Relaxed structures from a DFT study of these cases:
- Ir in place of one Rh atom 0.5 Å below the Si-terminated MnP-type RhSi(011) surface; axes b < a < c
- Ir in place of one Rh atom 0.8 Å below the Si-terminated MnP-type RhSi(011) surface; axes b < a < c
- Ir in place of one Rh atom 3.3 Å below the Si-terminated MnP-type RhSi(011) surface; axes b < a < c

They can include metastable forms, forms that only their symmetry keeps from distorting, and reference structures, such as a clean host or a free molecule. Many lattices were held, and may come from another functional. Learned potentials proposed many of the starting structures, and made any amorphous part.

A slab (1 Ir, 31 Rh and 32 Si atoms), relaxed in rev-vdW-DF2 with the first 20 atoms held:
64
Lattice="9.0261 0 0 -2.1576 8.7645 0 0 0 23.6" pbc="T T F"
Si 0.008 1.305 5.5
Si 6.682 4.062 5.5
Si 3.442 5.688 5.5
Si 1.09 8.444 5.5
Rh -0.078 3.615 6.226
Rh 4.418 3.594 6.226
Rh -1.174 7.976 6.226
Rh 3.356 7.998 6.226
Rh 2.271 1.739 6.491
Rh 6.801 1.761 6.491
Rh 1.209 6.143 6.491
Rh 5.705 6.121 6.491
Si 4.537 1.292 7.217
Si 2.185 4.05 7.217
Si -1.054 5.675 7.217
Si 5.619 8.432 7.217
Si 1.077 0.468 8.293
Si 7.751 3.225 8.293
Si 4.511 4.85 8.293
Si 2.159 7.607 8.293
Rh 5.501 2.732 9.053
Rh 1.017 2.77 9.055
Rh -0.091 7.114 9.055
Rh 4.452 7.153 9.055
Rh 3.345 0.876 9.276
Rh 7.897 0.924 9.274
Rh 2.303 5.307 9.275
Rh 6.779 5.26 9.276
Si 5.632 0.446 9.996
Si 3.268 3.191 9.996
Si 0.038 4.829 9.999
Si 6.703 7.573 9.999
Si -0.203 2.38 11.106
Si 5.59 4.013 11.103
Si 3.231 6.762 11.106
Si -0.005 8.392 11.106
Rh 2.065 1.942 11.816
Rh 6.556 1.913 11.813
Rh 0.962 6.296 11.82
Rh 5.498 6.326 11.819
Rh 4.412 0.056 12.018
Rh 8.947 0.086 12.022
Rh 7.846 4.441 12.026
Rh 3.354 4.47 12.014
Si 4.326 2.361 12.775
Si 1.095 3.997 12.795
Si -1.266 6.748 12.796
Si 4.526 8.381 12.795
Si 0.957 1.411 13.966
Si 6.82 3.117 13.959
Si 4.388 5.809 13.968
Si 1.219 7.502 13.967
Rh 7.717 0.939 14.571
Rh 3.289 1.042 14.577
Rh 2.124 5.321 14.579
Rh 6.729 5.434 14.589
Rh 0.011 3.509 14.831
Ir 4.553 3.543 14.803
Rh -1.051 7.925 14.822
Rh 3.436 7.9 14.832
Si -0.07 5.83 15.342
Si 5.708 7.451 15.348
Si 5.531 1.456 15.372
Si 2.276 3.06 15.355

A slab (1 Ir, 31 Rh and 32 Si atoms), relaxed in rev-vdW-DF2 with the first 20 atoms held:
64
Lattice="9.0261 0 0 -2.1576 8.7645 0 0 0 23.6" pbc="T T F"
Si 0.008 1.305 5.5
Si 6.682 4.062 5.5
Si 3.442 5.688 5.5
Si 1.09 8.444 5.5
Rh -0.078 3.615 6.226
Rh 4.418 3.594 6.226
Rh -1.174 7.976 6.226
Rh 3.356 7.998 6.226
Rh 2.271 1.739 6.491
Rh 6.801 1.761 6.491
Rh 1.209 6.143 6.491
Rh 5.705 6.121 6.491
Si 4.537 1.292 7.217
Si 2.185 4.05 7.217
Si -1.054 5.675 7.217
Si 5.619 8.432 7.217
Si 1.077 0.468 8.293
Si 7.751 3.225 8.293
Si 4.511 4.85 8.293
Si 2.159 7.607 8.293
Rh 5.502 2.731 9.054
Rh 1.017 2.769 9.056
Rh -0.09 7.113 9.06
Rh 4.451 7.153 9.055
Rh 3.344 0.877 9.276
Rh 7.894 0.924 9.278
Rh 2.303 5.307 9.274
Rh 6.779 5.259 9.277
Si 5.629 0.447 10
Si 3.268 3.188 9.995
Si 0.038 4.827 10
Si 6.702 7.573 9.999
Si -0.208 2.377 11.104
Si 5.587 4.011 11.102
Si 3.229 6.765 11.102
Si -0.007 8.396 11.106
Rh 2.061 1.943 11.821
Rh 6.551 1.914 11.821
Rh 0.96 6.298 11.815
Rh 5.495 6.325 11.82
Rh 4.409 0.058 12.026
Rh 8.944 0.083 12.023
Rh 7.844 4.438 12.024
Rh 3.357 4.465 12.008
Si 4.324 2.372 12.796
Si 1.091 3.991 12.785
Si -1.267 6.747 12.794
Si 4.522 8.377 12.793
Si 0.937 1.417 13.966
Si 6.791 3.125 13.969
Si 4.389 5.791 13.96
Si 1.194 7.52 13.964
Rh 7.698 0.933 14.572
Rh 3.28 1.065 14.575
Ir 2.109 5.32 14.558
Rh 6.721 5.44 14.579
Rh -0.02 3.505 14.813
Rh 4.538 3.543 14.834
Rh -1.061 7.933 14.821
Rh 3.423 7.889 14.823
Si 5.51 1.443 15.346
Si 5.696 7.445 15.345
Si 2.258 3.066 15.358
Si -0.078 5.84 15.36

A slab (1 Ir, 31 Rh and 32 Si atoms), relaxed in rev-vdW-DF2 with the first 20 atoms held:
64
Lattice="9.0261 0 0 -2.1576 8.7645 0 0 0 23.6" pbc="T T F"
Si 0.008 1.305 5.5
Si 6.682 4.062 5.5
Si 3.442 5.688 5.5
Si 1.09 8.444 5.5
Rh -0.078 3.615 6.226
Rh 4.418 3.594 6.226
Rh -1.174 7.976 6.226
Rh 3.356 7.998 6.226
Rh 2.271 1.739 6.491
Rh 6.801 1.761 6.491
Rh 1.209 6.143 6.491
Rh 5.705 6.121 6.491
Si 4.537 1.292 7.217
Si 2.185 4.05 7.217
Si -1.054 5.675 7.217
Si 5.619 8.432 7.217
Si 1.077 0.468 8.293
Si 7.751 3.225 8.293
Si 4.511 4.85 8.293
Si 2.159 7.607 8.293
Rh 5.501 2.733 9.053
Rh 1.018 2.771 9.055
Rh -0.091 7.116 9.057
Rh 4.454 7.152 9.052
Rh 3.348 0.876 9.285
Rh 7.899 0.926 9.277
Rh 2.302 5.308 9.275
Rh 6.78 5.259 9.277
Si 5.639 0.448 9.986
Si 3.267 3.193 9.999
Si 0.038 4.828 10.002
Si 6.701 7.572 10
Si -0.197 2.38 11.109
Si 5.591 4.009 11.106
Si 3.237 6.755 11.101
Si -0.011 8.39 11.108
Rh 2.062 1.942 11.834
Rh 6.564 1.919 11.823
Rh 0.961 6.287 11.823
Rh 5.501 6.322 11.821
Ir 4.415 0.052 12.017
Rh 8.947 0.083 12.026
Rh 7.847 4.439 12.025
Rh 3.356 4.463 12.025
Si 4.334 2.374 12.792
Si 1.091 3.994 12.795
Si -1.265 6.747 12.797
Si 4.534 8.37 12.802
Si 0.943 1.41 13.973
Si 6.801 3.124 13.968
Si 4.38 5.795 13.968
Si 1.208 7.506 13.971
Rh 7.707 0.935 14.58
Rh 3.287 1.059 14.57
Rh 2.115 5.318 14.575
Rh 6.721 5.437 14.577
Rh -0.005 3.51 14.827
Rh 4.538 3.545 14.825
Rh -1.056 7.926 14.827
Rh 3.429 7.896 14.828
Si 2.266 3.061 15.348
Si -0.078 5.829 15.346
Si 5.516 1.452 15.355
Si 5.697 7.441 15.356
